First-principles data

Q: What does PBE+D3(BJ) give for Nb substituting for Mo (site 2 of 2) in Mo3VS8 (Imm2) (1 in 6)?
A: The lattice constant a is 3.167 Å, the cell parameter along the b axis is 23.74 Å, the length of lattice vector c is 5.484 Å, the mean distance between the dopant and its 6 nearest neighbours is 2.428 Å and the volume change per atom is 1.182 %.

Task: estimate the PBE+SOC result for the (111) surface of Au (Im-3m) (8.4 Å film).
Answer: theoretical VBM–CBM gap 0.0 eV
Experiment gives bulk Au (Fm-3m) a band gap of 0 eV (a metal, no gap).